- α-Al2O3, pair made of a gallium atom occupying an aluminum lattice site and an interstitial hydrogen atom (Ga(Al)–H(i)), total spin moment of 0 μB in the +1 charge state and 1 μB in the 0 charge state, with a metastable structure in the +1 charge state: DD-r²SCAN (remark: one charge is never the lowest (negative U)) mass-weighted structural difference ΔQ = (Σ mi ΔR_i²)^½ between charge states +1 and 0 2.20 amu^½ Å, largest atomic displacement between the +1 and 0 charge states 1.03 Å
- otherwise H-covered 2×1 surface of 3C-SiC(001), reaction SiHCl3(g) → SiCl3* + H* (dissociative adsorption) at the two atoms of one dimer (bare Si and bare Si), lateral cell area of 1.52 nm²: rev-vdW-DF2//r²SCAN+rVV10 (remark: r2SCAN+rVV10 missed its lab check on barriers) activation energy from the adsorbed state 0.40 eV, transition-state energy relative to the separated reactants -0.06 eV, reverse activation energy 2.60 eV, overall energy barrier (largest rise from any state to a later one) 0.40 eV
- m-HfO2, pair made of an indium atom occupying a hafnium lattice site and a nitrogen atom occupying an oxygen lattice site (InHf–NO), charge +3, spin 1/2, on the O site with 3 Hf at a mean 2.08 Å, about C1 symmetry, nucleus: O with 1 N at 1.34 Å, 2 Hf at 2.23 to 2.50 Å and 1 In at 2.25 Å, 1.34 Å from the atom with the most spin: r²SCAN on HSE06 geometries (remark: in a test radical the isotropic part was over 25% off the all-electron value) Fermi contact hyperfine coupling a_iso of ¹⁷O -29.6 MHz, A_dip(¹⁷O) (A∥ = A_iso + 2A_dip) -31.3 MHz
- single interstitial K atom in a-Y2O3, charge state q = +1, electron chemical potential at midgap, average over the cells' most stable sites: PBEsol on r²SCAN geometries (remark: not checked against measurements; a learned potential made the glass; the glass settled further in some cells) insertion energy relative to bulk K -0.27 eV, solution energy with a gas-phase K atom as reference -1.20 eV
- monolayer ZrS2 on a polar monolayer of CuGaP2Se6, √3×√3 on 1×1 cells, rotated by 30°, the polar layer strained to fit, the polar layer's dipole towards ZrS2, which lies on its side with the Cu: optB86b-vdW (remark: not checked against measurements) VBM energy difference ΔE_VBM (ZrS2 minus polar layer) -0.887 eV, EV − E_vac for ZrS2 (E_vac taken beneath the polar layer) -6.686 eV, E_CBM(ZrS2) − E_CBM(polar layer) -0.673 eV, E_CBM(ZrS2) − E_vac(below the polar layer) -5.563 eV
- second transition state of OH⁻-induced Ge-Ge bond cleavage in the Ge cluster model Ge(GeH3)(OH)2-GeH3 in aqueous solution, 6 further explicit waters, etchant at 1 mol/L, associative path; at this point: Ge-Ge breaks: ωB97M-V/SMD//B3LYP-D4 bond order (Wiberg) of the Ge–Ge linkage to the departing fragment 0.24, intrinsic atomic orbital (IAO) charge on the Ge center 1.26 e, IAO-derived partial atomic charge on the Ge being displaced -0.34 e
- amorphous ternary oxide containing gallium and zinc in a mole ratio of 1 to 5, O atom (bonded to 4 Zn; 2.21 Å from the defect) at interstitial H (charge +1; as a hydroxyl; nearest metals Zn at 2.4 Å, Zn at 2.4 Å, Zn at 2.5 Å, Zn at 2.6 Å and Zn at 2.8 Å): LAK on r²SCAN geometries (remark: such values missed their lab check; a learned potential made the glass; includes a lasting rearrangement of the glass) oxygen-17 quadrupolar coupling C_Q 2.96 MHz
- diamond cubic Si, pair made of substitutional gold and substitutional sulfur (AuSi–SSi), spin state with total moment 2 μB for defect charge +1 and 1 μB for defect charge 0: DFT (r2SCAN) (remark: the spin is unsure; such energies were too low in their lab check) vertical photoluminescence energy for electron capture at charge +1 0.33 eV, E_abs for electron photoemission to the conduction band from q = 0 (vertical) 0.58 eV, classical (Franck-Condon) emission energy for radiative hole capture at charge 0 0.20 eV, vertical photoionisation energy for hole release from charge state +1 0.44 eV